Calculated properties

Ta2TiCN2 [Pm]; MACE-MPA-0 (machine-learned potential); volume: 11.4 Å³ per atom
tetragonal PbSiGe2 [P-4m2]; DFT (PBEsol); volume: 25.8 Å³ per atom